formula & symmetry & system & method & Bader charge on a single O atom at 0.8 Å from the defect centre [e] & Bader charge on a single O atom at 2.3 Å from the defect centre [e] & Bader charge on a single O atom at 2.4 Å from the defect centre [e] & Bader charge of one O atom 2.8 Å from the defect center (lower value of the 2 types at that distance) [e] & q_Bader(O) for one atom 2.8 Å from the defect center (higher of 2 distinct values at this distance) [e] & Bader charge on a single O atom at 3.0 Å from the defect centre [e] \\
\hline
alpha-quartz SiO2 & P3221 & As on Si's site next to Sn on Si's site, charge +1 & DFT-r2SCAN & -1.17 & -1.33 & -1.41 & -1.40 & -1.33 & -1.33 \\